Simulation summary

| Formula | Space group | System | Method | Remark | Result | measured |
|---|---|---|---|---|---|---|
| niobium subcarbide | P-3m1 | (11-20) biaxial strain, ε = -1% | r2SCAN | - | calculated E<sub>g</sub> 0.00 eV | unstrained NbC0.5 (alloy, orthorhombic): band gap = 0 eV (a metal, no gap) |
| HfMnO4 | P21/c | - | r2SCAN | - | magnetic moment per atom 0.00 μB per atom | - |
| Al<sub>4</sub>PdAg<sub>3</sub>Mg<sub>2</sub> | P1 | uniaxially strained by +2.4% along [100] | PET-MAD-S 1.6 (machine-learned potential) | doubtful | total energy per atom referenced to zero strain 3.045 meV/atom; axial stress under uniaxial loading (tensile positive) 2.321 GPa | - |
| MgTi3Ir2NiIn2 | Amm2 | - | HSE12s | - | average volume per atom 16.1 Å³/atom | - |